Simulation summary

* ScMg2Sn3 (Cmmm): DFT (r2SCAN) unscreened plasma energy of free electrons 6.16 eV, least unscreened plasma energy over polarisations 5.13 eV, lowest plasmon 13.46 eV, plasmonic quality −ε1/ε2 at 633 nm 0.61, sunlight absorbed by an opaque piece 30 %, daylight through a 10 nm film 21 %
* Ag4Ga (Fdd2): DFT (r2SCAN) unscreened plasma energy of free electrons 6.25 eV, least unscreened plasma energy over polarisations 5.84 eV, plasmonic quality −ε1/ε2 at 633 nm 1.1, sunlight absorbed by an opaque piece 22 %, daylight through a 10 nm film 27 %, width of hyperbolic range 0.00 eV